1. pristine Ru(0001) compared with an amorphous Si₃N₄ surface carrying 4.3 NH₂ and 4.3 NH groups per nm², initial uptake of bis(ethylcyclopentadienyl)ruthenium after the inhibitor 2,2,6,6-tetramethyl-3,5-heptanedione (enol) (100 Pa; a layer with a one-molecule gap in each cell wherever it stays), precursor supplied at 10 Pa: transition-state theory on optB88-vdW//r2SCAN+rVV10 (no better than guessing on published processes) (remark: r2SCAN+rVV10 missed its lab check on sticking probabilities; first steps on ideal surfaces, not a film's selectivity; one patch of a glass that a learned potential made; the limits are for a further step that takes 1 s or no time; the slab has a lower form; this approach missed its lab check on selectivity; uptake on Ru(0001) is rough; uptake on Si3N4 is rough) lower limit of log10 of the uptake rate on Ru(0001) over that on Si3N4 (150 °C) 0.0, upper limit of log10 of the uptake rate on Ru(0001) over that on Si3N4 (150 °C) 23.8